crystal; symmetry; theory; bulk modulus [GPa]
monoclinic ordered Sr2.5Ca2.5Mg; C2/m; r2SCAN; 16
monoclinic CeNbO4; -; r²SCAN+U; 117
La2Co2SnSi; P4mm; r2SCAN; 59
orthorhombic ScPtCu; Cmcm; r2SCAN; 149
orthorhombic CaMnB4; Cmmm; r2SCAN; 168
monoclinic Y5PdSe4; C2/m; r2SCAN; 74
jarosite (KFe3(SO4)2(OH)6); -; r²SCAN+U; 54
AuInAl; P4/nmm; r2SCAN; 95
monoclinic Al2Te3; Cc; r²SCAN+rVV10; 30
tetragonal Cu5AlP; P4/mmm; r2SCAN; 139
LaVF5; C2/c; r²SCAN+U; 81
orthorhombic ErFe6Ga6; Immm; r2SCAN; 129